Formula	Space group	Case	Functional	Remark	Result
hydroxyl-terminated α-Al2O3(0001) (15.3 μ-OH/nm²)	-	band of the bend of OH bonded to two Al (the 2nd highest in wavenumber of 4 such; one mode per cell) at the reacting site after the step O-SiMe3* + ZnEt2 → O-ZnEt* + SiMe3Et (earlier: SiMe3(NMe2) binds at O-H and loses NMe2 as HNMe2), cell area 1.4 nm²	r2SCAN+rVV10	such values missed their lab check in r2SCAN+rVV10; the product may have lower forms	harmonic wavenumber 950 cm^-1
Zn interface diffusion at the Ru(0001) ∥ TiN(111) CSL interface (Ti termination)	-	near-coincidence 16:13 cell, rotated through 13.9°, TiN layer under 0.3% and 0.3% in-plane strain	DFT-r2SCAN	this method missed its lab check; an idealized interface	segregation energy relative to the most stable site in bulk Ru (negative = favourable) -0.53 eV
single Al atom adsorbed on free-standing puckered SnSe monolayer	-	-	r2SCAN+rVV10	not checked against measurements	binding energy of the free neutral atom to the sheet (positive if bound) 1.89 eV
HfZrO4	Pc, #7	interstitial N, N↑ − N↓ equivalent to 1 μB at q = +4 and 0 μB at q = +3, higher-lying local minimum at q = +4	HISS	one charge is never the lowest (negative U); the host also self-traps holes; from an extrapolated curve; such barriers missed their lab check, and real ones can be far lower	hole capture barrier from Marcus theory (initial charge state +3) 0.09 eV
Ge dangling bond (backed by three O) with added O near the interface of GeO2 on Ge(001)	-	3.6 Å into the a-GeO2 from interface 2	DFT-HSE06	one site in one model; the passivant also bonds to other atoms	net spin magnetic moment in charge state +1 0.00 μ_B; O–Ge bond length, the shortest bond of the O atom, in charge state +1 1.733 Å; atomic charge of O in the intrinsic atomic orbital basis, charge state +1 -0.83 e
the aqueous cleavage of the Si-Si bond of Si(OH)F-Si on an edge of a ten-atom cage cut from silicon and capped with H, as on a (100) face (a cluster model of silicon) by OH⁻ with N(CH3)4⁺	-	3 further explicit waters, etchant at 1 mol/L, its parts already together, associative path	ωB97M-V/SMD//B3LYP-D4	this method missed its lab check	Eel(reactant complex) − Eel(separated reactants) -107.5 kJ mol⁻¹; electronic energy ΔE of transition state 1 (2 hydrogen transfers and Si–O bond formation) referenced to the free reactants -47.4 kJ mol⁻¹; ΔEel (separated reactants → INT1 adduct) -111.8 kJ mol⁻¹; Eel(TS2, Si–Si breaking) − Eel(separated reactants) -109.8 kJ mol⁻¹; electronic energy of the post-cleavage intermediate Int2 (new ligand on the central atom) relative to the separated-reactant asymptote -124.3 kJ mol⁻¹; relative electronic energy of TS3 (H transfer, separated reactants set to zero) -102.0 kJ mol⁻¹
ZnInGaO4	R3m, #160	Mn incorporated on the Zn sublattice, ordered structure, charge state +1, 4 unpaired electrons, phonon-carrier scattering neglected, defect concentration 1×10²⁰ cm⁻³, directionally averaged	HSE06 (partly with r2SCAN force constants) + T-matrix and Boltzmann transport	the same calculation in r2SCAN missed its lab check on dopants that give free carriers; the defect's scattering is probably a little low; leaves out scattering by the defect's spin or reorientation; the real, disordered material conducts heat much less well	phonon thermal conductivity at 200 K 37.1 W/m-K; phonon thermal conductivity at 400 K 16.0 W/m-K; phonon thermal conductivity at 600 K 10.2 W/m-K
reaction HfCpNCl2* + H* → HfCpNCl* + HCl* on Hf/N-terminated HfN(100)	-	-	harmonic transition-state theory on rev-vdW-DF2	this method missed its lab check on barriers; freeing the products takes more than this barrier; only an estimate, as no saddle converged; a reactant or product has no intact minimum	200 °C forward rate constant per site at unit coverages, log10(k/s⁻¹) -9.5; 300 °C forward rate constant per site at unit coverages, log10(k/s⁻¹) -5.7; 400 °C forward rate constant per site at unit coverages, log10(k/s⁻¹) -3.0